First-principles data

At the ωB97M-V//r2SCAN+rVV10 level, the reaction O-Ru(C5H5)* + HCOOH → O-Ru(O2CH)* + CpH (co-reactant's ligand exchange; following O-H* + RuCp2 → O-Ru(C5H5)* + CpH; the grafted Ru is bonded to one O and one OH of the surface) on silanol-terminated SiO2(101) in the α-cristobalite structure, αOH = 4.9 OH/nm² (single silanols only) (1.63 nm² supercell) (remark: not checked against measurements) shows an adsorption energy before reaction (negative if bound) of -0.93 eV.

According to r2SCAN+rVV10, the etch step (*Si)GeBr3 + Br(g) → *Si• + GeBr4(g) (Br• breaking the last Ge-Si back bond, from the Ge side) on Si(111), with one H on each top Si atom (1.15 nm² cell) (remark: not checked against measurements; without the halogen atom's spin-orbit coupling) has an adsorption energy before reaction (negative if bound) of -0.37 eV, a reaction energy (from the separated reactants to the separated products) of -0.48 eV and a reaction energy (from the separated reactants to the adsorbed products, before desorption) of -0.85 eV.

At the RPBE//r2SCAN+rVV10 level, the reaction SiH2Cl2(g) → SiHCl2* + H* (dissociative adsorption; SiHCl2 goes to the Ge atom and H to the Si atom) at the two atoms of one dimer (bare Si and bare Ge) on clean silicon (001) surface with a 2×1 reconstruction (2.36 nm² supercell) (remark: not checked against measurements) shows an adsorption energy before reaction (negative if bound) of 0.14 eV and a reaction energy (from the separated reactants to the product) of -1.25 eV.